Formula & Space group & Case & Theory & Remark & Result \\
\hline
FeGa & R-3m & Pb substituting for Ga (site 1 of 3), 1 in 13 & r2SCAN & - & lattice parameter a 12.55 angstrom; unit-cell parameter c 7.800 angstrom; mean dopant–neighbour distance over the 12 closest atoms 2.656 angstrom; atomic volume change ΔΩ/Ω$_{0}$ 2.811 % \\
SrMgSi & #62 & (100)-oriented surface, 15.5 Å film & LDA & - & work function Φ 4.30 eV \\
Ni$_{3}$CuO & #221 & neutral vacant O site, 40-atom cell, from the pure elements & MS1 & doubtful: it includes the strain energy of another functional's geometry & defect formation enthalpy ΔH$_{f}$ -0.01 eV \\
BaAu$_{2}$Ga$_{2}$ & #129 & neutral vacant Ga site (5-fold site), 40-atom cell & PBEsol & - & D(E) averaged from about 0.4 eV below to about 0.4 eV above E$_{F}$ 0.514 states/eV per atom \\
Cd$_{2}$HgSSe$_{2}$ & #156 & Sb-on-Se substitution (next to 1 Cd and 3 Hg), 1 in 8 & HSE06 & - & theoretical energy separation between the highest filled and lowest empty states 0.000 eV \\
WMo$_{9}$Ge$_{4}$Si$_{2}$ & #1 & neutral vacant Mo site (site 2 of 8), 32-atom cell, from the pure elements & HSE06 & doubtful: it includes the strain energy of another functional's geometry & defect formation enthalpy ΔH$_{f}$ 1.32 eV \\
BaSr$_{2}$AlO & #123 & - & HSE06 & - & D(E) averaged from about 0.4 eV below to about 0.4 eV above E$_{F}$ 0.591 states/eV per atom; highest Γ-point phonon frequency of the simulation cell 213.6 1/cm \\
Ta$_{6}$VC$_{7}$ & #166 & - & HSE06 & - & formation energy from the elements -0.70 eV atom⁻¹ \\